{"compound": "outward diffusion of N at the Ir(111) surface", "system": "the most weakly bound atom of an adsorbed layer of 10.3 N atoms/nm² (6 per cell), with the others left on the surface, from its most stable site up to 2.15 Å deep to that on the surface", "method": "RPBE + harmonic transition-state theory on rescaled rev-vdW-DF2 geometries and vibrations", "remark": "not checked against measurements", "rate constant at 200 °C expressed as log₁₀(k/s⁻¹)": -5.4, "rate constant at 300 °C expressed as log₁₀(k/s⁻¹)": -2.1, "rate constant at 400 °C expressed as log₁₀(k/s⁻¹)": 0.1}
{"compound": "inward diffusion of N at the Si-terminated hexagonal MoSi2(10-11) surface", "system": "starting at the energetically preferred surface site and ending at the preferred site in the first 2.15 Å below the surface, 1.4 N atoms/nm²", "method": "BEEF-vdW + harmonic transition-state theory on rescaled rev-vdW-DF2 geometries and vibrations", "remark": "not checked against measurements", "rate constant at 200 °C expressed as log₁₀(k/s⁻¹)": -0.5, "rate constant at 300 °C expressed as log₁₀(k/s⁻¹)": 1.9, "rate constant at 400 °C expressed as log₁₀(k/s⁻¹)": 3.5}
{"compound": "outward N diffusion at stepped Mo(321)", "system": "1.8 N/nm², subsurface (≤ 2.15 Å deep) → surface, most stable site of each", "method": "rev-vdW-DF2 + harmonic transition-state theory", "rate constant at 200 °C expressed as log₁₀(k/s⁻¹)": 3.9, "rate constant at 300 °C expressed as log₁₀(k/s⁻¹)": 5.5, "rate constant at 400 °C expressed as log₁₀(k/s⁻¹)": 6.6}
{"compound": "C migration (inward) at C54 TiSi2(111) (Si termination)", "system": "axes a < b < c, 1.5 C atoms/nm², from its most stable site up to 2.15 Å deep to that 2.15 to 4.3 Å deep", "method": "r2SCAN+rVV10 + harmonic transition-state theory on rescaled rev-vdW-DF2 geometries and vibrations", "remark": "not checked against measurements; the clean surface is partly reconstructed; a host atom moved far off its site", "rate constant at 200 °C expressed as log₁₀(k/s⁻¹)": 1.9, "rate constant at 300 °C expressed as log₁₀(k/s⁻¹)": 3.8, "rate constant at 400 °C expressed as log₁₀(k/s⁻¹)": 5.2}
{"compound": "N penetration into Rh(111)", "system": "N areal density 1.8 nm⁻², from the energetically preferred site in the top 2.15 Å to that 2.15–4.3 Å below the surface", "method": "rev-vdW-DF2 + harmonic transition-state theory", "rate constant at 200 °C expressed as log₁₀(k/s⁻¹)": -14.7, "rate constant at 300 °C expressed as log₁₀(k/s⁻¹)": -9.9, "rate constant at 400 °C expressed as log₁₀(k/s⁻¹)": -6.5}
{"compound": "hydrogenated amorphous silicon carbonitride (a-SiCN:H, 39 at.% H, Si36N22C28H54 cell)", "system": "reaction Si-CH3 + H2 → Si-H + CH4 of one molecule with one Si-CH3 bond, scissile bond of 1.87 Å chosen to give a low-energy transition structure, attacked Si center bearing 2 N and 2 C, departing C bearing 3 H and 1 Si, angled 109°, 110° and 114° from that bond", "method": "transition-state theory on r2SCAN+rVV10", "remark": "not checked against measurements; the glass is a bond-switching model; other bonds change too; may be several orders of magnitude too high; no tunnelling or back reaction", "common logarithm of the rate constant in s⁻¹ at T = 25 °C, given a molecule neighboring the bond": -34.5, "log₁₀ k_eff (effective rate per bond in s⁻¹, equilibrium with 1 bar gas, 25 °C)": -37.6}
{"compound": "hydrogenated amorphous silicon-carbon alloy (a-SiC:H) with 42 at.% H (model composition Si40C44H60)", "system": "reaction Si-C + HF → Si-F + H-C of one molecule with one Si-C bond, one reaction site selected for a low transition state, bond length 1.9 Å, 4 C on the attacked Si, 4 Si on the leaving C, angles to that bond at C of 84°, 104° and 136°", "method": "transition-state theory on r2SCAN+rVV10", "remark": "not checked against measurements; the glass is a bond-switching model; may be several orders of magnitude too high; no tunnelling or back reaction", "common logarithm of the rate constant in s⁻¹ at T = 25 °C, given a molecule neighboring the bond": -4.8, "log₁₀ k_eff (effective rate per bond in s⁻¹, equilibrium with 1 bar gas, 25 °C)": -4.8}
{"compound": "methyl-terminated OSG (SiCOH) with Me/Si ≈ 0.67 (Si27C18O45H54 cell)", "system": "reaction Si-O + HF → Si-F + H-O of one molecule with one Si-O bond, for one 1.63 Å Si–O bond selected for low transition-state energy, attacked Si coordinated by 3 O and 1 C, leaving O by 2 Si, Si–O–Si angle 134°", "method": "transition-state theory on r2SCAN+rVV10", "remark": "not checked against measurements; the glass is a bond-switching model; may be several orders of magnitude too high; the highest of 2 saddles; no tunnelling or back reaction", "common logarithm of the rate constant in s⁻¹ at T = 25 °C, given a molecule neighboring the bond": -3.9, "log₁₀ k_eff (effective rate per bond in s⁻¹, equilibrium with 1 bar gas, 25 °C)": -4.3}
{"compound": "the gas-phase reaction Al(C2H5)2(acac) → Al(CH3C(O)CHC(CH2)O)(C2H5) + C2H6", "system": "acac: acetylacetonate", "method": "transition-state theory on ωB97M-V//PBE0-D3(BJ) with Lindemann falloff", "remark": "this method missed its lab check on main-group rates", "log10 of the rate constant in s⁻¹ at 300 °C in 100 Pa of N2": -8.2}
{"compound": "diffusion of subsurface H toward the Si-terminated CoSi2(111) surface", "system": "H at 2.0 at./nm², from its strongest binding site 2.58 to 5.16 Å under the surface to its strongest up to 2.58 Å under it, uncorrected for tunneling", "method": "BEEF-vdW + harmonic transition-state theory on rescaled rev-vdW-DF2 geometries and vibrations", "remark": "not checked against measurements; the thin clean slab is slightly more stable with its upper planes slid", "rate constant at 200 °C expressed as log₁₀(k/s⁻¹)": 11.8, "rate constant at 300 °C expressed as log₁₀(k/s⁻¹)": 12.1, "rate constant at 400 °C expressed as log₁₀(k/s⁻¹)": 12.3}
{"compound": "Al2O3 in the amorphous state", "system": "reaction Al-O + HBr → Al-Br + H-O of one molecule with one Al-O bond, bond selected as typical, Al–O distance 1.74 Å, first shell of 4 O for the attacked Al and 3 Al for the leaving O, Al–O–Al angles involving the bond 114°, 116°", "method": "transition-state theory on r2SCAN+rVV10", "remark": "not checked against measurements; a learned potential made the glass; other bonds change too; the search is unsure in glasses with a metal; the highest of 2 saddles; includes the molecule's move from another atom, where it may react more easily; the attacked bond doesn't fully break; a higher saddle may lie on the way; the search may have missed a lower form; no tunnelling or back reaction", "common logarithm of the rate constant in s⁻¹ at T = 400 °C, given a molecule neighboring the bond": 5.1, "common logarithm of the rate constant in s⁻¹ at T = 900 °C, given a molecule neighboring the bond": 8.5}
{"compound": "SiO2 (amorphous, low density)", "system": "reaction Si-O + H2O → Si-OH + H-O of one molecule with one Si-O bond, single typical site: bond length 1.63 Å, Si under attack with 4 O neighbors, departing O with 2 Si neighbors and a bond angle of 127°", "method": "transition-state theory on r2SCAN+rVV10", "remark": "not checked against measurements; the glass is a bond-switching model; may be several orders of magnitude too high; no tunnelling or back reaction", "common logarithm of the rate constant in s⁻¹ at T = 25 °C, given a molecule neighboring the bond": -19.8, "log₁₀ k_eff (effective rate per bond in s⁻¹, equilibrium with 1 bar gas, 25 °C)": -19.8}
{"compound": "a-SiBCN containing 8 at.% H (Si28B24N54C8H10 cell)", "system": "reaction B-C + H2O → B-OH + H-C of one molecule with one B-C bond, one bond picked for low TS energy, r = 1.59 Å, attacked B coordination: 2 N + 1 C, leaving C coordination: 3 B + 1 Si (99°, 116°, 126° to the bond)", "method": "transition-state theory on r2SCAN+rVV10", "remark": "not checked against measurements; the glass is a bond-switching model; this glass's gap and easiest reactions may be those of defects; may be several orders of magnitude too high; no tunnelling or back reaction", "common logarithm of the rate constant in s⁻¹ at T = 25 °C, given a molecule neighboring the bond": -1.4, "log₁₀ k_eff (effective rate per bond in s⁻¹, equilibrium with 1 bar gas, 25 °C)": -1.4}
{"compound": "fluorinated silicate glass (SiOF) containing 7 at.% F (Si36F8O68 cell)", "system": "reaction Si-O + HCl → Si-Cl + H-O of one molecule with one Si-O bond, one site chosen for a low-lying TS, d(Si–O) = 1.63 Å, ∠Si–O–Si = 132°, 4 O on the attacked Si, 2 Si on the leaving O", "method": "transition-state theory on r2SCAN+rVV10", "remark": "not checked against measurements; the glass is a bond-switching model; may be several orders of magnitude too high; the highest of 2 saddles; rough, as the saddle's unstable mode wasn't resolved; no tunnelling or back reaction", "common logarithm of the rate constant in s⁻¹ at T = 25 °C, given a molecule neighboring the bond": -12.5, "log₁₀ k_eff (effective rate per bond in s⁻¹, equilibrium with 1 bar gas, 25 °C)": -12.5}